{"compound": "amorphous form of InGaZnO₄", "system": "O atom (bonded to 2 In and 2 Zn; 3.98 Å from the defect) at an O vacancy (charge +2; the missing O was bonded to 2 In and 2 Zn; nearest metals Zn at 2.2 Å, In at 2.4 Å, In at 2.4 Å, Ga at 3.0 Å and Zn at 3.5 Å)", "method": "LAK on r2SCAN geometries", "remark": "such values missed their lab check; a learned potential made the glass; includes a lasting rearrangement of the glass", "¹⁷O quadrupole coupling constant (C_Q) [MHz]": -2.35}